First-principles data

The reaction O-H* + HfCp(OMe)3 → O-Hf(OMe)3* + CpH (HfCp(OMe)3 = (cyclopentadienyl)trimethoxohafnium) at a full inhibitor layer of butanethiol (bound by BuSH + OH* → C4H9S* + H2O; 3.3 per nm²), less one molecule per cell, on amorphous HfO$_{2}$ surface with an OH density of 6.7 nm⁻² (1.19 nm² cell) was studied in optB88-vdW//r²SCAN+rVV10 (remark: not checked against measurements; one patch of a glass that a learned potential made), where its transition-state energy (relative to the separated reactants) equals -0.40 eV, its activation barrier (from the adsorbed state) equals 1.22 eV, its shift of the transition-state energy by the inhibitor (inhibited less uninhibited surface, each at its best site) equals 1.23 eV, its reaction energy (from the separated reactants to the adsorbed products) equals -1.24 eV and its reaction energy (from the separated reactants to the separated products) equals -0.81 eV.